When a vanadium dopant on an aluminum site in YAl$_3$N$_4$ [Cm] (ordered alloy, Wyckoff position 2a, coordinated by 4 N at an average distance of 1.95 Å) is calculated with r²SCAN, the local moment on the V atom (charge -1, in its PAW sphere) is 2.27 μB.